First-principles data

| Compound | Symmetry | Case | Functional | Remark | Result |
|---|---|---|---|---|---|
| InGaZnO4 | P2/m | N on O's site, an ordered alloy | HSE06 | N_O(+4) may not be converged | metastable transition level ε(+4/+3) measured from the VBM 1.47 eV; metastable transition level ε(+4/+3) measured down from the CBM 1.51 eV |
| monoclinic HfO2 | P21/c | C on O's site next to S on O's site | HSE06 | the host may rearrange around C_O–S_O(+8); C_O–S_O(+8) may not be converged; a level of C_O–S_O may be missing | metastable transition level ε(+8/+7) measured from the VBM 1.25 eV; metastable transition level ε(+8/+7) measured down from the CBM 4.44 eV |
| monoclinic zirconia | P2₁/c, No. 14 | nearest-neighbor Mg_Zr–Sr_Zr pair | HSE06 | - | metastable transition level ε(-3/-4) measured from the VBM 2.11 eV; metastable transition level ε(-3/-4) measured down from the CBM 3.09 eV |
| α-alumina | R3̄c, No. 167 | nearest-neighbor C_Al–Zr_Al pair | r2SCAN | C_Al–Zr_Al(-2) has rearranged away from the named sites; the host may rearrange around C_Al–Zr_Al(-2) | metastable transition level ε(-1/-2) measured from the VBM 4.71 eV |
| beta-silicon nitride | - | nearest-neighbor B_Si–V_N pair | HSE06 | B_Si–v_N(-4) can rearrange into a lower defect; the host may rearrange around B_Si–v_N(-4); B_Si–v_N(-4) may not be converged | metastable transition level ε(-3/-4) measured from the VBM 5.57 eV; metastable transition level ε(-3/-4) measured down from the CBM 0.20 eV |
| 2H-aluminum nitride | - | nearest-neighbor C_N–V_Al pair | HSE06 | C_N–v_Al can rearrange into a lower defect | metastable transition level ε(-1/-2) measured from the VBM 2.40 eV; metastable transition level ε(-1/-2) measured down from the CBM 3.19 eV |
| monoclinic gallium oxide | - | point defect S_O | PBE0 | - | metastable transition level ε(+2/+1) measured from the VBM 2.45 eV; metastable transition level ε(+1/0) measured from the VBM 1.43 eV |
| ordered Hf₀.₅Zr₀.₅O₂ | Pc, No. 7 | nearest-neighbor La_Zr–Ta_Hf pair, long-range-ordered alloy | r2SCAN | - | metastable transition level ε(-1/-2) measured from the VBM 4.31 eV; metastable transition level ε(-2/-3) measured from the VBM 4.35 eV |
| zinc-blende boron nitride | - | nearest-neighbor Mg_B–Hᵢ pair | r2SCAN | - | metastable transition level ε(0/-1) measured from the VBM 4.78 eV; metastable transition level ε(-1/-2) measured from the VBM 3.41 eV |
| 4H-silicon carbide | - | nearest-neighbor Mg_Si–Si_C pair | HSE06 | - | metastable transition level ε(+3/+2) measured from the VBM 1.23 eV; metastable transition level ε(+3/+2) measured down from the CBM 1.91 eV; metastable transition level ε(+2/+1) measured from the VBM 1.17 eV; metastable transition level ε(+2/+1) measured down from the CBM 1.97 eV; metastable transition level ε(+1/0) measured from the VBM 0.81 eV; metastable transition level ε(+1/0) measured down from the CBM 2.34 eV |
| zinc-blende SiGe | F-43m | vacancy of Ge next to interstitial F, an ordered alloy | r2SCAN | v_Ge–F_i(0) can rearrange into a lower defect; v_Ge–F_i can rearrange into a lower defect | metastable transition level ε(0/-1) measured from the VBM -0.04 eV |
| hexagonal La2O3 | P-3m1 | N on O's site next to Si on La's site | r2SCAN | - | metastable transition level ε(+4/+3) measured from the VBM 0.68 eV; metastable transition level ε(+2/+1) measured from the VBM 1.56 eV; metastable transition level ε(+1/0) measured from the VBM 1.08 eV; metastable transition level ε(0/-1) measured from the VBM 3.99 eV; metastable transition level ε(-1/-2) measured from the VBM 4.12 eV |
| bixbyite In2O3 | Ia-3 | N on O's site next to interstitial H | r2SCAN | N_O–H_i(+6) is lower with its parts further apart; N_O–H_i(+6) may not be converged; the host may rearrange around N_O–H_i(+6) | metastable transition level ε(+6/+5) measured from the VBM -0.44 eV |
| hafnium silicate | I4₁/amd, No. 141 | nearest-neighbor V_O–V_O pair | HSE06 | - | metastable transition level ε(-1/-2) measured from the VBM 6.07 eV; metastable transition level ε(-1/-2) measured down from the CBM 1.17 eV |
| wurtzite GaN | P63mc | Cd on Ga's site next to P on N's site | HSE06 | Cd_Ga–P_N can rearrange into a lower defect | metastable transition level ε(+3/+2) measured from the VBM 0.92 eV; metastable transition level ε(+3/+2) measured down from the CBM 2.28 eV; metastable transition level ε(+2/+1) measured from the VBM 0.03 eV; metastable transition level ε(+2/+1) measured down from the CBM 3.16 eV; metastable transition level ε(+1/0) measured from the VBM 0.37 eV; metastable transition level ε(+1/0) measured down from the CBM 2.83 eV |
| cubic yttrium oxide | - | nearest-neighbor Al_Y–Si_Y pair | r2SCAN | - | metastable transition level ε(+1/0) measured from the VBM 4.14 eV; metastable transition level ε(0/-1) measured from the VBM 3.98 eV |